DFT results

Q: What does GGA-PBEsol give for Sn3Ge2SiN8 in C2/m?
A: The d<sub>min</sub>(N–first shell) is 1.936 Å and the d<sub>max</sub> from N to its first coordination shell is 2.136 Å.

Task: estimate the r²SCAN result for Zr2Mo5CrN8 in P2/m.
Answer: d<sub>min</sub>(N–first shell) 2.071 Å and d<sub>max</sub> from N to its first coordination shell 2.274 Å

Task: estimate the GGA-PBEsol result for Y<sub>2</sub>ScInN<sub>4</sub> in P2/m, #10.
Answer: d<sub>min</sub>(N–first shell) 2.304 Å and d<sub>max</sub> from N to its first coordination shell 2.426 Å

Q: What does GGA-PBEsol give for GaAlB<sub>2</sub>N<sub>4</sub> in Cm, #8?
A: The d<sub>min</sub>(N–first shell) is 1.517 Å and the d<sub>max</sub> from N to its first coordination shell is 1.846 Å.

Task: estimate the GGA-PBE result for YGaAlN<sub>3</sub> in Cm, #8.
Answer: d<sub>min</sub>(N–first shell) 1.897 Å and d<sub>max</sub> from N to its first coordination shell 2.009 Å

Q: What does GGA-PBE give for Sc3In2N5 in C2/m?
A: The d<sub>min</sub>(N–first shell) is 2.228 Å and the d<sub>max</sub> from N to its first coordination shell is 2.356 Å.

Task: estimate the GGA-PBE result for GaAl<sub>2</sub>BN<sub>4</sub> in Pm, #6.
Answer: d<sub>min</sub>(N–first shell) 1.563 Å and d<sub>max</sub> from N to its first coordination shell 2.006 Å

Task: estimate the GGA-PBE result for Sc3InN4 in C2/m.
Answer: d<sub>min</sub>(N–first shell) 2.202 Å and d<sub>max</sub> from N to its first coordination shell 2.348 Å

Q: What does r²SCAN give for In<sub>3</sub>AlB<sub>2</sub>N<sub>6</sub> in Cm, #8?
A: The d<sub>min</sub>(N–first shell) is 1.489 Å and the d<sub>max</sub> from N to its first coordination shell is 1.889 Å.

Task: estimate the r²SCAN result for Ti<sub>6</sub>CN<sub>5</sub> in P2/m, #10.
Answer: d<sub>min</sub>(N–first shell) 2.115 Å and d<sub>max</sub> from N to its first coordination shell 2.150 Å

Task: estimate the GGA-PBEsol result for Al<sub>3</sub>Ta<sub>3</sub>N<sub>8</sub> in Pm, #6.
Answer: d<sub>min</sub>(N–first shell) 1.845 Å and d<sub>max</sub> from N to its first coordination shell 2.176 Å